1. cubic Na₃GaF₆ (sodium hexafluorogallate) [Ia3̄, cubic]: HSE06 maximum phonon frequency ω_max at Γ (HSE06, no NAC) 523 1/cm, IR intensity of the strongest mode (HSE06) 459 km/mol per formula unit, volume-normalized sum of all IR mode intensities calculated with HSE06 12.99 km/mol per Å³, fraction of the total IR intensity in the strongest line (HSE06) 27 %
2. NaPb2Mn2V3O12 [I41/acd]: r²SCAN+U E_f -2.21 eV/atom
3. rhombohedral Sc₇YO₄ [R3m, rhombohedral]: r²SCAN minimum over directions of the r2SCAN phonon-limited resistivity ρ at 300 K 99.03 μΩ·cm, r2SCAN electrical resistivity anisotropy ratio (max/min) 1.24, phonon contribution to the resistivity at 77 K (Ziman formula, r2SCAN meta-GGA) 10.57 μΩ·cm, phonon-limited (1/ρ)(dρ/dT) at T = 300 K from r2SCAN 0.397 % per K, Drude mean free time of electrons at 300 K from the r2SCAN functional 18.5 fs, plasma energy ħω_p (r2SCAN) 1.58 eV
4. cubic WIrSrKO₆ [F4̄3m, cubic]: r²SCAN+U bulk modulus K 200 GPa
5. hexagonal Sc₂PdB₃C₃Bi [P6̄, hexagonal]: HSE06 calculated minimum direct energy gap 0.25 eV
6. Cs2PbGe [R3]: r²SCAN E_f -0.35 eV/atom
7. Pd3Au2Cd [Cmmm]: r²SCAN E_f -0.27 eV/atom
8. cubic NiMgTe [F4̄3m, cubic]: r²SCAN bulk modulus K 88 GPa